Computed values

Calculations on Al$_{Zr}$–F$_{O}$ in HfO$_{4}$Zr (#7) (polar orthorhombic phase, Hf and Zr in alternate (001) planes, charge +1, spin 1/2, on the O site with 2 Hf and 1 Zr at a mean 2.11 Å, about C1 symmetry, nucleus: O with 1 Al at 1.97 Å, 1 Zr at 2.08 Å, 1 Hf at 2.23 Å and 1 O at 2.27 Å, 2.27 Å from the atom with the most spin) with PBEsol on HSE06 geometries (remark: a lower, rearranged state exists) yield an isotropic hyperfine interaction with the oxygen-17 nucleus of -38.6 MHz, a uniaxial hyperfine constant b of the oxygen-17 nucleus (A∥ = a + 2b) of -46.4 MHz, an eQV_zz/h at the ¹⁷O nucleus of -3.78 MHz and a spin density integrated over the atom's Voronoi cell of 0.298 electrons.
With r²SCAN ΔSCF, we obtain for S$_{C}$–Ti$_{Si}$ in 4H-CSi (4H polytype, charge +2, on the C site with 4 Si at 1.89 Å and the Si site with 4 C at 1.88 to 1.89 Å, atom: C with 3 Si at 1.85 to 1.89 Å and 1 Ti at 1.97 Å, 2.0 Å from the defect) (remark: such values missed their lab check) a C 1s XPS chemical shift vs. the equivalent site in the defect-free crystal of 0.25 eV, a C 1s XPS chemical shift vs. the mean of all carbon sites in the defect-free crystal of 0.22 eV, a C 1s BE shift due to initial-state effects, relative to the same lattice site in the pristine bulk of 0.47 eV and a core-hole screening component of the carbon 1s XPS chemical shift vs. the same crystallographic site in the defect-free crystal of -0.22 eV.
With PBEsol ΔSCF on r²SCAN+rVV10 geometries, we obtain for a surface Hf atom (bonded to 6 O, and to N of the adsorbate; 0.8 Å below the adsorbate-free surface's top heavy atom) beside the adsorbed product of the step SiH(NMe2)3 → SiH(NMe2)2* + NMe2* on clean ($\bar{1}$11)-oriented monoclinic HfO$_{2}$ surface (coverage 0.76 per nm²) (remark: its lab check passed, but had no case like this; the product may have lower forms; less sure for a transition metal in a compound) a Hf 4f7/2 binding energy shift relative to the substrate peak of -0.23 eV.
With r²SCAN with a full core hole, we obtain for an O atom (neighbours Ga at 1.89 Å (which has 4 O), Ga at 1.92 Å (5 O), Ga at 2.05 Å (5 O), Ga at 2.07 Å (6 O)) in amorphous InGaZnO$_{4}$ with a low mass density of 5.53 g cm⁻³ (defect-free, quenched sample 7, 1 eV broadening, energy scale calibrated to ZnO's measured peak) (remark: such values missed their lab check; a learned potential made the glass) an oxygen K-edge XAS onset (0.25 Mb cross-section threshold) of 533.45 eV, an O K-edge XAS intensity-weighted average energy (IWAE, 528–548 eV) of 539.06 eV, an energy of the 1st of 2 peaks in the oxygen K-edge X-ray absorption spectrum of 535.5 eV and a position of the 2nd of 2 oxygen K-edge absorption peaks of 538.6 eV.